Simulation summary

Q: What does HSE06 on r2SCAN geometries give for an H atom (neighbours In at 2.00 Å (which has 5 O), In at 2.03 Å (4 O); nearest O at 2.47 and 2.49 Å) at interstitial H (charge -1; as H on metal; nearest metals In at 2.0 Å, In at 2.0 Å, In at 2.6 Å, In at 2.8 Å and In at 3.4 Å) in amorphous In2O3 (remark: such values missed their lab check, which had only other elements; a learned potential made the glass; usually not the lowest form at this charge)?
A: The NQCC C_Q for ²H is 0.045 MHz and the asymmetry parameter η of the electric field gradient tensor is 0.14.

Q: What does B2GP-PLYP-D3(BJ)//ωB97X-D3(BJ) give for gaseous V(SH)4 (name: tetrakis(sulfanyl)vanadium) (remark: not checked against measurements)?
A: The vertical ionization energy is 7.61 eV, the adiabatic IP is 7.37 eV, the electron affinity at the fixed neutral geometry is 1.98 eV and the adiabatic electron affinity (AEA) is 2.47 eV.